First-principles data

* gaseous EtNH2, name: ethylamine: G0W0@ωB97X-D3(BJ)//ωB97X-D3(BJ) (remark: not checked against measurements) negative of the energy of occupied level 8 relative to vacuum, counted from the highest, degenerate levels grouped 20.6 eV, negative of the energy of occupied level 9 relative to vacuum, counted from the highest, degenerate levels grouped 23.8 eV, negative of the energy of occupied level 10 relative to vacuum, counted from the highest, degenerate levels grouped 27.9 eV
* wurtzite GaN, Sc at the Ga position next to Fe at the Ga position, charge +1, spin 2, about C1 symmetry, nucleus: Ga with 4 N at 1.92 to 1.97 Å, 3.24 Å from the atom with the most spin: PBEsol on HSE06 geometries (remark: the isotropic part lacks core polarization) isotropic hf interaction constant a of ⁶⁹Ga 16.5 MHz, dipolar hyperfine coupling T(⁶⁹Ga) (A∥ = A$_{iso}$ + 2T) 2.11 MHz
* reaction Ti(CH$_3$)Cl$_3$* → TiCl$_3$* + CH$_3$* on Si-terminated C54-TiSi$_2$(111) precovered with 8.8 Si per nm², slab cell with a surface area of 1.36 nm²: harmonic transition-state theory on rev-vdW-DF2 (remark: this method missed its lab check on clean surfaces' barriers; may be too fast, as any rise to the separated fragments isn't counted) log10(k$_1$/s⁻¹), forward step, T = 200 °C 9.6, log10(k$_1$/s⁻¹), forward step, T = 300 °C 10.0, log10(k$_1$/s⁻¹), forward step, T = 400 °C 10.3, log10 of the reaction probability per incident gas molecule at 300 °C -2.8
* Si(110) surface with all other sites capped by H, band of the wag of SiH2 bonded to Ge and Si (one mode per cell) at the reacting site after the step Si2H6(g) → Si2H5* + H* (at two bonded surface atoms (bare Si and bare Ge)), 1.3 nm² per periodic cell: r²SCAN+rVV10 (remark: not checked against measurements; the product may have lower forms) infrared band strength per cell for out-of-plane polarisation 72 km/mol
* amorphous In-Ga-Zn oxide (In:Ga:Zn = 2:1:2), In atom (bonded to 5 O; 4.00 Å from the defect) at an O vacancy (charge +2; the missing O was bonded to 1 In, 1 Ga and 2 Zn; nearest metals Ga at 2.1 Å, Zn at 2.4 Å, In at 2.6 Å, Zn at 2.8 Å and In at 3.1 Å): r2SCAN (remark: such values missed their lab check, which had only other elements; a learned potential made the glass; includes a lasting rearrangement of the glass) C_Q(¹¹⁵In) 186 MHz, EFG tensor asymmetry 0.65
* MgO (Fm-3m, No. 225), Li at the Mg position next to B at the Mg position, charge +1, spin 1/2, about Cs symmetry, nucleus: O with 6 Mg at 2.08 to 2.14 Å, 2.89 Å from the atom with the most spin, mean of 2 alike: r²SCAN on HSE06 geometries (remark: HSE06, which gave the structure, may spread the hole too far) electric quadrupole interaction constant eQV_zz/h of O-17 -0.75 MHz, atomic spin population (Voronoi partitioning) 0.041 electrons
* (101) surface of α-cristobalite SiO$_2$ with 4.9 Q³ silanols per nm², reaction In-O-H* + SiH3(NiPr2) → In-O-SiH3* + HNiPr2 (next cycle's ligand exchange; following O-H* + InMe3 → O-InMe2* + CH4 and then O-InMe2* + H2O → O-InMe(OH)* + CH4 and then O-InMe(OH)* + H2O → O-In(OH)2* + CH4; the grafted In is bonded to one O and one OH of the surface), A$_{cell}$ = 1.63 nm²: HSE06-D3(BJ)//r²SCAN+rVV10 with a ωB97M-V cluster correction (remark: not checked against measurements; other bonds change too; the starting surface has a lower form) ΔE from infinitely separated reactants to infinitely separated products -0.72 eV, pre-desorption reaction energy E$_{rxn}$ (vs. separated reactants) -2.09 eV, ΔE$_{des}$ (gaseous product) 1.38 eV
* ZnO (P63mc) with Bi on 6.25% of the Zn sites (2.6×10²¹ cm⁻³), periodic array of neutral dopants, at the undoped r2SCAN lattice, no spin-orbit coupling: HSE06 on r²SCAN geometries (remark: not checked against measurements) calculated average energy of the dopant-induced band in the gap above E$_v$ 0.41 eV, calculated in-gap impurity band minimum (energy above the VBM) 0.00 eV, calculated upper edge of the in-gap impurity band relative to the VBM 0.60 eV, in-gap impurity band filling 100 %, proportion of the impurity-induced gap states residing on bismuth 20 %, percentage of the dopant-induced band in the gap residing on the atoms next to bismuth 59 %
* zinc-blende AlP (F-43m), Sr on Al's site: DD-RSH-CAM (remark: this method missed its lab check on levels) zero-phonon line for electron capture in charge state 0 1.37 eV, lattice reorganization energy λ (e⁻ capture, initial q = 0) 0.42 eV, mean phonon energy ħω for electron capture at q = 0 34 meV, classical nonradiative multiphonon (NMP) barrier for electron capture in charge state 0 0.54 eV, peak photon energy emitted if electron capture by the 0 charge state is radiative 0.95 eV, emission linewidth at 300 K for electron capture by the 0 charge state 0.37 eV
* H-terminated 4H-SiC(0001) (one H per top Si) with 9.2 H per nm² replaced by Br, removal of one surface atom as SiBr(g), 0.98 nm² slab cell: r²SCAN+rVV10 (remark: not checked against measurements; a rebuilt layer, which a real surface needn't reach; an upper bound; on the hexagonally stacked one of this polytype's two terraces) energy of removal at the most favourable site found, using surface ligands where any are needed 6.84 eV
* GaSb (110) surface, otherwise clean, reaction PH3(g) + Cl* → PH2* + HCl(g) (exchange with a surface group; the molecule's H atom bonds to the surface group's Cl atom, and the rest of the molecule stays on the surface) at a surface Ga atom, H adsorbed on a neighbouring Sb atom, 1.58 nm² slab cell: RPBE//r²SCAN+rVV10 (remark: not checked against measurements; the saddle may be that of another motion) activation barrier from the adsorbed state 1.04 eV, relative energy of the transition state (zero = separated reactants) 0.74 eV, reverse activation energy from the adsorbed products 0.02 eV, energetic span of the reaction path, desorption included (largest rise from any state to a later one) 1.05 eV
* amorphous In-Ga-Zn-O (In:Ga:Zn = 1:3:6), Zn atom (bonded to 4 O; to 5 O without the defect; 3.15 Å from the defect) at an O vacancy (charge +2; the missing O was bonded to 2 Ga and 1 Zn; nearest metals Ga at 1.8 Å, Zn at 1.9 Å, Ga at 2.7 Å, In at 3.1 Å and Zn at 3.1 Å): r2SCAN (remark: such values missed their lab check; a learned potential made the glass) ⁶⁷Zn C_Q -15.3 MHz, EFG tensor asymmetry 0.79